Calculated properties

magnesium and tungsten co-doped tetragonal-phase Hf0.5Zr0.5O2 (P42/nmc), at 6.25% and 6.25% of cation sites, respectively, 0 GPa, Hf14Zr14Mg2W2O64 quasirandom supercell, single configuration; r2SCAN (remark: not checked against measurements; the tetragonal cell is distorted, and is tetragonal only on average); tr(ε_∞)/3: 4.84
Al2O3 on Ge(001), Al atom (bonded to 4 O at 1.76 to 1.91 Å; 1.9 Å from the defect's centre; 5.4 Å into the amorphous Al2O3 from the interface) at an O vacancy (charge +2; 3.5 Å into the amorphous Al2O3 from the interface) in a stack; HSE06 (remark: one small model of the interface; includes a wider rearrangement of the stack); net charge on Al from ground-state IAO population analysis: 1.40 e
hydroxylated m-HfO2(-111) slab with 2.3 singly coordinated and 2.3 bridge-bonded OH groups per nm² of surface, surface O atom (bonded to H and Hf, and to Si of the adsorbate; donating an H bond to Br; 0.1 Å above the adsorbate-free surface's top heavy atom) beside reacted SiBr4 (split into Br3Si (on Hf and O) and Br (on Hf)), coverage 0.76 × 10¹⁴ cm⁻²; r2SCAN+rVV10 (remark: other products may be lower); O–H bond length: 0.99 Å; O–Hf bond length: 2.17 Å; d(O–Si_ads): 1.69 Å; H···Br distance as donor D in D–H···Br: 2.22 Å
A-type La2O3, complex formed by Hf replacing La and Si replacing La (HfLa–SiLa), charge +2, at a 4-fold site of O, C1 but nearly Cs symmetry, local vibrational mode: the 2nd highest of 4 found about its light atoms; RPBE at r2SCAN's lattice (remark: its lab check passed, but had no case like this); mode frequency (harmonic): 807 cm-1
oxidative addition (OA) saddle point of the gas-phase reaction IrH(PF3)3 + CH4 → IrH2(CH3)(PF3)3, singlet reaction channel; ωB97X-D3(BJ); length of the breaking C–H bond: 1.50 Å; Mayer bond order (MBO) of the C–H bond being broken: 0.43; length of the forming Ir–C bond: 2.28 Å; MBO(Ir···C) for the bond being formed: 0.54; length of the forming Ir–H bond: 1.65 Å; MBO(Ir···H) for the bond being formed: 0.52
B-Nb2O5 (C2/c), interstitial Ru; HSE06 (remark: a lower state may be missing; less sure for a partly filled d or f shell; a charge may not be stable; an unsure finite-size correction; the carriers may be the host's own; the host's gap is unsure; this method missed its lab check); (+6/+5) level relative to the valence band maximum: 0.19 eV
the reaction H2O* + O* → 2 OH* on Ir(100); harmonic transition-state theory on rev-vdW-DF2 (remark: this method missed its lab check on barriers; a lower minimum lies just before the saddle); 200 °C forward rate constant per site at unit coverages, log10(k/s⁻¹): 13.0; 300 °C forward rate constant per site at unit coverages, log10(k/s⁻¹): 13.1; 400 °C forward rate constant per site at unit coverages, log10(k/s⁻¹): 13.1
NH2- and NH-covered beta-phase Si3N4(0001) (6.0 and 6.0 per nm², respectively), C atom (in a molecule with no bond to the surface; bonded to O and 3 C; C-O 1.42 Å, C-C 1.53 Å) of intact adsorbed Hf(OtBu)4, coverage 0.67 × 10¹⁴ cm⁻²; r2SCAN on r2SCAN+rVV10 geometries; initial-state Bader charge of C (no core hole): 0.57 e; Bader charge of C with the core hole (hole charge included): -0.52 e; number of electrons gained by the adsorbate on core-hole formation from Bader analysis, which overestimates the charge transfer: 0.05
hydrolysis by water of the Si-Si bond of SiF3-SiF3 in aqueous solution (cluster model of silicon), +3 explicit H2O, pure H2O, associative; PBE0-D3(BJ)/SMD//B3LYP-D4 (remark: this method missed its lab check); G(reactant complex) − G(separated reactants) at 25 °C: -0.5 kJ mol⁻¹; Gibbs energy of the first transition state relative to the separated reactants (2 Si-O bonds form, 25 °C): 3.6 kJ/mol; free-energy difference at 25 °C (first intermediate, an adduct, minus separated reactants): -22.8 kJ mol⁻¹; G(TS2) − G(separated reactants) for Si–O bond breaking with H transfer at 25 °C: -5.0 kJ mol⁻¹; ΔG(IM2) relative to isolated reactants (adduct, T = 25 °C): -27.3 kJ mol⁻¹; Gibbs energy of the third transition state relative to the separated reactants, Si-Si breaks, 25 °C: 30.4 kJ mol⁻¹
Al7BN8 (Cm, No. 8), interstitial Ti (Ti_i), chemically ordered alloy; DD-RSH-CAM; r_min(Ti–N), charge state q = +4: 1.76 Å; r_min(Ti–B), charge state q = 0: 1.91 Å; r_min(Ti–B), charge state q = -2: 1.87 Å
protonolysis reaction TiH3F(g) + H2(g) → TiH4(g) + HF(g); ωB97M-V//ωB97X-D3(BJ) (remark: this method missed its lab check on transition metals' reaction enthalpies); enthalpy change from reactants to products at 298 K: 231.9 kJ mol⁻¹; Gibbs free energy of reaction at 100 °C and 1 bar: 228.3 kJ mol⁻¹; Gibbs free energy of reaction at 200 °C and 1 bar: 227.6 kJ mol⁻¹; Gibbs free energy of reaction at 300 °C and 1 bar: 226.9 kJ mol⁻¹; Gibbs free energy of reaction at 400 °C and 1 bar: 226.2 kJ mol⁻¹
(111)-oriented bixbyite Y2O3 fluorinated to 3.1 bridging F per nm² and then covered with 4.1 adsorbed HF per nm², removal of one surface atom as H2O(g), A = 1.94 nm² per surface cell; r2SCAN+rVV10 (remark: not checked against measurements; a rebuilt layer, which a real surface needn't reach; an upper bound); E_removal (easiest site found, any ligands from the surface): 1.51 eV
Ti3SiC2 (P63/mmc, No. 194), vacancy-assisted Bi migration, replacing silicon, with a silicon-site vacancy as its partner; PBEsol on r2SCAN geometries (remark: the same calculation in r2SCAN missed its lab check; diffusion in real samples may be far faster); diffusion activation energy at the equilibrium vacancy concentration, bulk Si reference: 3.19 eV
CH3CH2OH(a) → CH2CH2OH(a) + H(a) on the Ru(0001) surface with a preadsorbed oxygen density of 9.8 atoms/nm², lateral cell area: 1.02 nm²; harmonic transition-state theory on rev-vdW-DF2 (remark: this method missed its lab check on clean surfaces' barriers; any barrier to entering the layer is left out); log10 of the unblocked reaction probability per gas-surface encounter at 300 °C (no blocking by the layer): -2.8
reaction Co(iPr-dad)2* → Co(CH3CH(CH3)NCHCNCH(CH3)CH3)(iPr-dad)* + H* on Co/Si-terminated CoSi(100) precovered with 5.1 Cl per nm², 1.56 nm² cell, iPr-dad: 1,4-diisopropyl-1,4-diazabutadiene; harmonic transition-state theory on optB88-vdW//rev-vdW-DF2 (remark: the same calculation in rev-vdW-DF2 missed its lab check on clean surfaces' barriers; the barrier may be far too high, as the path may not begin at the reactant's lowest pose; any barrier to entering the layer is left out; may be too fast, as any rise to the separated fragments isn't counted); log10 of the unblocked reaction probability per gas-surface encounter at 300 °C (no blocking by the layer): 0.0
C on Si's site near the interface of nitrided SiO2 on the polar faces of 4H-SiC, 1.1 Å into the 4H-SiC from interface 2, the C face, (000-1), of 4H-SiC against nitrided SiO2, at a site bonded to 2 C + 2 N; HSE06 (remark: one site in one model); total spin magnetization in charge state 0: 0.00 Bohr magnetons; distance from the C atom to its nearest bonded neighbor, N, in the 0 charge state: 1.403 Å; IAO partial charge on C (charge state 0): 0.37 e
H/Si(110) (1 ML, on-top sites), ordered monolayer of the alkene C10H20 (Si-H* + R-CH=CH2 → Si-CH2CH2R*, R = octyl), 3.19 × 10¹⁴ molecules/cm², 2 per cell; optB88-vdW on rev-vdW-DF2 geometries (remark: not checked against measurements); ΔE_rxn per molecule (vs uncoated surface + gas, negative if favourable): -2.18 eV
protonolysis reaction Hf(OH)3F(g) + H2O(g) → Hf(OH)4(g) + HF(g); CCSD(T)//ωB97X-D3(BJ) (remark: the same calculation in ωB97M-V missed its lab check on transition metals' reaction enthalpies); enthalpy change from reactants to products at 298 K: 51.6 kJ mol⁻¹
Sn–O bond cleavage in Sn(OH)F2-OSn(OH)3 (a cluster model of SnO2) by HF together with H3O⁺ in aqueous solution, pathway with the new ligand coordinating to the metal first, 3 additional explicit waters, preformed etchant complex at 1 mol/L; LC-ωPBE-D3(BJ)/SMD//B3LYP-D4 (remark: this method missed its lab check; includes the metal's uptake of water; the metal may hold too few waters; forms with a further bridge, which can be much lower, were left out); G(reactant complex) − G(separated reactants) at 25 °C: -154.8 kJ mol⁻¹; Gibbs free energy of the intermediate (bond intact, new non-water ligand on the metal) relative to the separated reactants at 25 °C: -181.8 kJ mol⁻¹; Gibbs free energy of TS2 (Sn–O bond cleavage) relative to the separated reactants at 25 °C: -105.8 kJ mol⁻¹; relative Gibbs energy of the post-reaction complex (25 °C, separated reactants as zero): -172.8 kJ mol⁻¹
an α-In2Se3-type monolayer of In2S3, at +2% biaxial strain, in a form with sixfold metals and the middle anion off-centre, on the polar form's lattice; PBEsol (remark: not checked against measurements); relative energy with respect to the polar structure: 28.05 meV per 5-atom cell
F-terminated β-Ga2O3(010) (11.6 F/nm²), ligand transfer F* + AlCl(CH3)2 → CH3* + AlFCl(CH3), which hands CH3 to a top Ga atom (originally bonded to 3 F and 2 O; already with 2 CH3 in place of as many F; already 2.8 Å from its original site), A = 1.37 nm² per surface cell; r2SCAN+rVV10 (remark: other bonds change too; the surface is metastable, as it has a lower form); change in zero-point energy from the separated reactants to the separated products: 0.03 eV
amorphous Ga-Zn oxide (Ga:Zn = 5:1), O atom (bonded to 2 Ga and 1 Zn at 1.82 to 1.92 Å), defect-free, quenched sample 5; HSE06 on r2SCAN geometries (remark: such values missed their lab check; a learned potential made the glass); ¹⁷O quadrupole coupling constant (C_Q): 5.90 MHz
parallel bilayer MgCl2 with AbC BcA stacking, atomic planes listed from the bottom, A/B/C for anions and a/b/c for cations; rev-vdW-DF2 with spin-orbit coupling (remark: not checked against measurements); top of the valence band at 0.20 of the distance from Γ to M referred to the vacuum level above: -8.307 eV; share of the VBM partial charge density in layer 1 from the bottom: 50 %; share of the VBM partial charge density in layer 2 from the bottom: 50 %; CBM at Γ vs. vacuum (top surface): -2.556 eV; layer 1 contribution to the CBM (layers counted from the bottom): 50 %; layer 2 contribution to the CBM (layers counted from the bottom): 50 %
amorphous phase of ZrO2, reaction Zr-O + CH3OH → Zr-OCH3 + H-O of one molecule with one Zr-O bond, at a typical 2.13 Å bond making Zr–O–Zr angles of 110° and 143°, target Zr bonded to 6 O, leaving O to 3 Zr; PBE0-D3(BJ) on r2SCAN+rVV10 geometries (remark: the same calculation in r2SCAN+rVV10 missed its lab check on reaction energies; a learned potential made the glass; other bonds change too; the search is unsure in glasses with a metal; the molecule splits at another bond first; the attacked bond doesn't fully break); Δ_rE relative to the infinitely separated molecule and glass, negative if exoergic: 2.12 eV